Calculated properties

Q: What does ωB97X-D3(BJ) give for gaseous NiO(OH)⁻ (triplet, anion of: hydroxooxonickel)?
A: The shortest Ni-O distance (center to ligand) is 1.644 Å, the longest Ni-O distance (center to ligand) is 1.827 Å and the O-Ni-O angle is 180 degrees.

Q: What does ωB97M-V/SMD//B3LYP-D4 with 12 explicit outer waters give for [Ru(C3H4N2)(H2O)5]3+ in water (octahedral, doublet, ligand bound by 1 ring N, protonated at ring N; ligand, in any protonation state: pyrazole)?
A: The total intrinsic atomic orbital charge on the outer waters is 0.88 e.

Task: estimate the r2SCAN result for the Σ5 (670)/(9-20)[001] asymmetric tilt grain boundary in fcc Al (remark: not checked against measurements).
Answer: work of separation to the crystal's plain, relaxed faces 1.58 J/m² and work of cleaving the perfect crystal on the boundary's planes 2.27 J/m²

Q: What does PBEsol give for a substitutional vanadium impurity in hexagonal close-packed ruthenium (remark: this method missed its lab check)?
A: The change in formation energy at a hydrostatic volume change of -1.5% is -17 meV, the change in formation energy at a hydrostatic volume change of +1.5% is 13 meV, the change in formation energy at -2% biaxial strain in the (001) plane is -55 meV, the change in formation energy at +2% biaxial strain in the (001) plane is 24 meV, the change in formation energy at -1% strain under uniaxial stress along [100] is -10 meV and the change in formation energy at +1% strain under uniaxial stress along [100] is 6 meV.

Task: estimate the LAK result for Ge2LaPt2 [P4/nmm] (r2SCAN structure).
Answer: product ρλ of resistivity and mean free path (constant mean free path, along a) 10.4 ×10⁻¹⁶ Ω m², product ρλ of resistivity and mean free path (constant mean free path, along c) 53.1 ×10⁻¹⁶ Ω m² and product ρλ of resistivity and mean free path (constant mean free path, from the conductivity's mean over directions) 14.2 ×10⁻¹⁶ Ω m²

Task: estimate the r²SCAN+rVV10 result for layered hexagonal ZnO (layers constrained to be planar) with 25% of all cations replaced by Mg, exclusively in alternate basal planes (stress-free, Zn36Mg12O48 cell).
Answer: effective coordination number of Zn 4.7, mean bond length of Zn 2.036 Å, effective coordination number of Mg 4.7, mean bond length of Mg 2.032 Å, effective coordination number of O 4.7 and mean bond length of O 2.035 Å

Q: What does rev-vdW-DF2 give for the elementary step *SiHBr2 → *SiBr2 + *H on the Si/Ti-terminated (131) facet of TiSi2 (C54 structure, a < b < c) (remark: a reactant or product has no intact minimum)?
A: The Si-H distance in the transition state (breaking bond) is 2.19 Å, the magnitude of the transition state's imaginary frequency (rigid slab) is 659 cm-1, the net Bader charge on the adsorbate in the transition state is -0.91 e and the zero-point correction to the forward barrier is -0.08 eV.

Q: What does PBEsol on r²SCAN geometries give for the single Shockley stacking fault (1,3) on (0001) in SiC [P63mc] (4H polytype, Zhdanov numbers counted towards the Si face)?
A: The step in an electron's potential energy across the fault (going towards the cation face) is -0.001 eV.

Task: estimate the DD-PBE0 result for N2 as a molecular interstitial in an amorphous Ga2O3 matrix (at a site beside a void where it rests at charge 0 as an N2 molecule, with N bonded to no metal, and N bonded to no metal, Fermi level at the conduction band minimum, against N2 gas) (remark: a learned potential made the glass; not checked against measurements; without dispersion; one site in one model).
Answer: formation energy (charge 0) 1.46 eV

Q: What does transition-state theory with Eckart tunneling on CCSD(T)//ωB97X-D3(BJ) give for the vapor-phase conversion of SiF4 and AlCl3 into SiClF3 and AlCl2F by exchange of ligands (remark: not checked against measurements)?
A: The log10 of the rate constant in cm³ molecule⁻¹ s⁻¹ (100 °C, high-pressure limit) is -19.4, the log10 of the rate constant in cm³ molecule⁻¹ s⁻¹ (200 °C, high-pressure limit) is -18.3, the log10 of the rate constant in cm³ molecule⁻¹ s⁻¹ (300 °C, high-pressure limit) is -17.6 and the log10 of the rate constant in cm³ molecule⁻¹ s⁻¹ (400 °C, high-pressure limit) is -17.0.

Q: What does r²SCAN + T-matrix and Boltzmann transport give for a substitutional In impurity (InSi) in diamond cubic silicon [Fd-3m] (charge -1, no free-carrier scattering, 1e20 defects/cm³) (remark: this method missed its lab check on dopants that give free carriers)?
A: The mean phonon-defect scattering rate (1 THz) is 0.38 ns⁻¹, the mean phonon-defect scattering rate (1.5 THz) is 3.3 ns⁻¹, the mean phonon-defect scattering rate (2 THz) is 38 ns⁻¹, the mean phonon-defect scattering rate (3 THz) is 100 ns⁻¹, the mean phonon-defect scattering rate (4 THz) is 96 ns⁻¹ and the mean phonon-defect scattering rate (6 THz) is 92 ns⁻¹.

Q: What does LAK on r²SCAN geometries give for an O atom (bonded to 2 In, 1 Ga and 1 Zn; 2.31 Å from the defect) at an O vacancy (charge +2; the missing O was bonded to 2 In, 1 Ga and 1 Zn; nearest metals Zn at 1.9 Å, Ga at 2.0 Å, In at 2.3 Å, In at 3.1 Å and In at 3.6 Å) in amorphous InGaZnO4 of low density (5.24 g/cm³) (remark: such values missed their lab check; a learned potential made the glass; includes a lasting rearrangement of the glass)?
A: The quadrupole coupling C_Q of ¹⁷O is -1.45 MHz.

Q: What does r²SCAN molecular dynamics give for the recoil ejection of OH from the surface of β-Si3N4(0001) with 6.0 OH and 6.0 NH per nm² (kick along the outward normal to the group OH as a whole, which has 1 O-Si bond to the surface and whose O is outermost, 1.50 nm² cell at 0 K, one trajectory after a recoil of 7.048 eV)?
A: The magnetic moment within the OH's atomic spheres (at 6.14 fs) is 0.00 μB, the magnetic moment within the OH's atomic spheres (at 12.84 fs) is 0.00 μB, the magnetic moment within the OH's atomic spheres (at 22.07 fs) is 0.00 μB, the magnetic moment within the OH's atomic spheres (at 35.57 fs) is 0.56 μB and the magnetic moment within the OH's atomic spheres (at 52.07 fs) is 0.65 μB.

Q: What does r²SCAN+rVV10 on rescaled rev-vdW-DF2 geometries give for the Rh(110) slab with a single Mg-for-Rh substitution at 4.0 Å depth (remark: the same calculation in rev-vdW-DF2 missed its lab check on pure metals)?
A: The substitution energy (Mg taken from solid Mg, Rh returned to solid Rh) is -0.89 eV and the segregation energy (from the like site 5.2 Å deep, negative if this site is favored) is -0.06 eV.

Task: estimate the HSE06 on r²SCAN geometries result for an O atom (bonded to 3 In; 2.69 Å from the defect) at interstitial H (charge -1; as H on metal; nearest metals In at 1.9 Å, In at 1.9 Å, In at 2.7 Å, In at 2.7 Å and In at 3.4 Å) in In2O3 in the amorphous state (remark: such values missed their lab check; a learned potential made the glass; usually not the lowest form at this charge; includes a lasting rearrangement of the glass).
Answer: quadrupole coupling C_Q of ¹⁷O 5.50 MHz

Task: estimate the r²SCAN ΔSCF on r²SCAN+rVV10 geometries result for an N atom (in C9H16HfN2; bonded to 2 C and Hf) of the adsorbed product of the step O-Hf(C5H5)(NMe2)2* + H → O-Hf(C5H5)(NMe2)(NMeCH2)* + H2 (earlier: HfCp(NMe2)3 binds at O-H and loses NMe2 as HNMe2) on SiO2(101) (α-cristobalite, single SiOH: 4.9 nm⁻²) (coverage 0.61 per nm²) (remark: its lab check passed, but had no case like this; the product may have lower forms).
Answer: core-level N 1s binding energy (from the vacuum level of the adsorbate-free surface, calibrated to one measured line) 403.97 eV

Q: What does HSE06 on r²SCAN geometries give for the C knock-on in carbon [Fd-3m] (bonded to 4 C, 184-atom cell at 0 K, kicked about 3° off [-1-1-1], 69° from pointing at a bonded neighbour, on a line that passes 0.2 Å from the C atom 4.6 Å ahead, one trajectory after a recoil of 32.6 eV) (remark: not checked against measurements)?
A: The potential energy over the perfect crystal's (at the trajectory's highest frame) is 28.56 eV.

Task: estimate the PBEsol + Boltzmann transport with a constant relaxation time result for Ir3Si [I4/mcm] (r2SCAN structure) (remark: the same calculation in r2SCAN missed its lab check on Hall coefficients for a constant mean free path; the mean Hall coefficient's sign depends on the scattering that is assumed).
Answer: ordinary weak-field Hall coefficient at 295 K (negative if electron-like) (field along a) -0.609 ×10⁻¹⁰ m³/C, ordinary weak-field Hall coefficient at 295 K (negative if electron-like) (field along c) -1.97 ×10⁻¹⁰ m³/C and ordinary weak-field Hall coefficient at 295 K (negative if electron-like) (averaged over directions) -1.06 ×10⁻¹⁰ m³/C

Task: estimate the PBE0-D3(BJ)//ωB97X-D3(BJ) result for the gas-phase dissociative attachment of an electron to Sn(O2CH)2 (ionic fragment: rearranged Sn(O2CH)⁻, neutral fragment: O2CH) (remark: not checked against measurements).
Answer: thermochemical threshold energy at 0 K 3.05 eV

Task: estimate the RPBE-D3//r²SCAN+rVV10 result for TiCl4 adsorbate on a hydroxylated α-Al2O3(0001) surface with a bridging OH coverage of 15.3 per nm² (coverage 0.73 per nm², intact) (remark: not checked against measurements).
Answer: adsorption energy (negative if bound) -1.04 eV

Q: What does DD-r²SCAN give for a Pb-for-Hf substitution (PbHf) in monoclinic hafnium oxide [P21/c] (net spin 1 μB at charge -1 and 0 μB at charge -2) (remark: one charge is never the lowest (negative U); such barriers missed their lab check, and real ones can be far lower)?
A: The classical capture barrier from the configuration-coordinate curves (electron capture at charge -1) is 0.91 eV and the Marcus capture barrier (electron capture at charge -1) is 0.89 eV.

Task: estimate the ωB97X-D3(BJ) result for the gas-phase addition MoO2(acac)2 + NH3 → MoO(acac)2(NH2)(OH) (acac: acetylacetonate).
Answer: Hirshfeld charge on the Mo in the product 0.96 e

Task: estimate the r2SCAN result for a Ga atom (neighbours O at 1.81, 1.83 and 1.85 Å; H at 1.64 Å; nearest metal Ga at 2.99 Å; 1.63 Å from the defect) at an O vacancy holding one H (charge +1; as H on metal; the missing O was bonded to 2 In and 1 Ga; nearest metals Ga at 1.6 Å, In at 2.1 Å, In at 2.9 Å, In at 3.1 Å and Ga at 3.2 Å) in amorphous oxide with a metal composition of In:Ga:Zn = 4:2:3 (remark: such values missed their lab check; a learned potential made the glass).
Answer: quadrupole coupling C_Q of ⁷¹Ga 12.3 MHz and field-gradient asymmetry η 0.28

Task: estimate the RPBE result for the GeH4 adsorption complex on clean Pt(111) (coverage 0.94 per nm², reacted: split into GeH (on Pt) and 3 × H (on Pt), 3 Ge-H bonds opened) (remark: the same calculation in r2SCAN+rVV10 missed its lab check).
Answer: reactive adsorption energy from the gas (negative if exothermic) -2.54 eV